We ran ωB97M-V//ωB97X-D3(BJ) on the product complex of the gas-phase ligand exchange MoO2Br2 + Al(N(CH3)2)3 → MoO2(N(CH3)2)Br + Al(N(CH3)2)2Br (total electron spin 0) (remark: not checked against measurements) and found that its ΔH_298 with respect to the isolated reactants is -226.3 kJ/mol. When the reactant complex of the gas-phase oxidative addition W(CO)5 + CH3OH → WH(CH3O)(CO)5 (singlet) is calculated with PBE0-D3(BJ)//ωB97X-D3(BJ) (remark: not checked against measurements), the ΔH_298 with respect to the isolated reactants is -97.4 kJ/mol. When the reactant complex for gas-phase abstraction from SnCl2 by atomic hydrogen to give SnCl and HCl (calculated as a doublet) is calculated with PBE0-D3(BJ)//ωB97X-D3(BJ) (remark: not checked against measurements), the ΔH_298 with respect to the isolated reactants is -102.6 kJ/mol. When the reactant complex of the gas-phase reaction MoO2Br2 + Si(OOH)(OSiH3)3 → MoO2(OOSi(OSiH3)3)Br + HBr (singlet; second reactant: a molecular model of a hydroperoxide; surface modeled: silica) is calculated with PBE0-D3(BJ)//ωB97X-D3(BJ) (remark: not checked against measurements), the ΔH_298 with respect to the isolated reactants is -46.5 kJ/mol. When the encounter complex for gas-phase formation of Al(N(CH3)2)F2 and SiH3F from AlF3 and SiH3N(CH3)2 by ligand exchange (total electron spin 0) is calculated with PBE0-D3(BJ)//ωB97X-D3(BJ) (remark: not checked against measurements), the ΔH_298 with respect to the isolated reactants is -162.9 kJ/mol. We ran PBE0-D3(BJ)//ωB97X-D3(BJ) on the reactant complex of the gas-phase abstraction Ru(EtCp)2 + OH → Ru(cyclo[C(CH2CH2)CHCHCHCH])(EtCp) + H2O (calculated as a doublet) (remark: not checked against measurements) and found that its ΔH_298 with respect to the isolated reactants is -32.3 kJ/mol. When the reactant complex of the gas-phase oxidative addition MoCp2 + Si2H6 → Mo(SiH3)2Cp2 (multiplicity = 3) is calculated with ωB97M-V//ωB97X-D3(BJ) (remark: not checked against measurements), the ΔH_298 with respect to the isolated reactants is -13.1 kJ/mol. We ran r2SCAN-D4//ωB97X-D3(BJ) on the reactant complex of the gas-phase reaction HfCl4 + SiH3NHSiH3 → Hf(N(SiH3)2)Cl3 + HCl (singlet; second reactant: a molecular model of an imide bridge; surface modeled: silicon nitride) (remark: not checked against measurements) and found that its ΔH_298 with respect to the isolated reactants is -53.3 kJ/mol. When the product complex for the gas-phase ligand-exchange reaction MoF5 + AlCl3 → MoClF4 + AlCl2F (calculated as a doublet) is calculated with PBE0-D3(BJ)//ωB97X-D3(BJ) (ωB97X-V for some structures) (remark: not checked against measurements), the ΔH_298 with respect to the isolated reactants is -169.4 kJ/mol. We ran r2SCAN-D4//ωB97X-D3(BJ) on an intermediate of the gas-phase ligand exchange Rh(MeCp)(chd) + AlH3 → RhH(chd) + AlH2(MeCp) (singlet, with both the old and the new bonds; chd: 1,3-cyclohexadiene) (remark: not checked against measurements) and found that its ΔH_298 with respect to the isolated reactants is -91.5 kJ/mol. We ran r2SCAN-D4//ωB97X-D3(BJ) on the reactant complex of the gas-phase abstraction TiCpCl3 + H → TiCpCl2 + HCl (calculated as a doublet) (remark: not checked against measurements) and found that its ΔH_298 with respect to the isolated reactants is 0.1 kJ/mol. When the reactant complex of the gas-phase ligand exchange MoO2Br2 + SiH3N(CH3)2 → MoO2(N(CH3)2)Br + SiH3Br (total electron spin 0) is calculated with PBE0-D3(BJ)//ωB97X-D3(BJ) (remark: not checked against measurements), the ΔH_298 with respect to the isolated reactants is -53.2 kJ/mol.